Formula & Symmetry & Case & Method & Frequency of the lowest Γ-point optical mode (negative values denote imaginary frequencies) [cm⁻¹] \\
\hline
Zn4TaPN6 & Cm & constrained to the Zn4AsPN6 lattice & MACE-MPA-0 (machine-learned potential) & 105.8 \\